{"compound": "intermetallic Ag6InBi", "space_group": "Pmm2", "method": "r2SCAN meta-GGA", "Ag-4d N(EF) per eV per Ag atom": 0.048, "In-5s N(EF) per eV per In atom": 0.083, "In-5p N(EF) per eV per In atom": 0.57, "Bi-6s N(EF) per eV per Bi atom": 0.026, "Bi-6p N(EF) per eV per Bi atom": 0.56}
{"compound": "intermetallic Ta14W", "space_group": "P42/mnm", "method": "r2SCAN meta-GGA", "Ta-5d N(EF) per eV per Ta atom": 0.56, "W-5d N(EF) per eV per W atom": 0.30}
{"compound": "intermetallic Sr3YIr8", "space_group": "R3m", "method": "r2SCAN meta-GGA", "Sr-4d N(EF) per eV per Sr atom": 0.11, "Y-4d N(EF) per eV per Y atom": 0.17, "Ir-5d N(EF) per eV per Ir atom": 0.96}
{"compound": "barium bismuth rhodium oxide (Ba3BiRh2O9)", "space_group": "P-3m1", "method": "r2SCAN meta-GGA", "Ba-5d N(EF) per eV per Ba atom": 0.044, "Bi-6s N(EF) per eV per Bi atom": 0.002, "Bi-6p N(EF) per eV per Bi atom": 0.010, "Rh-4d N(EF) per eV per Rh atom": 0.92, "O-2p N(EF) per eV per O atom": 0.16}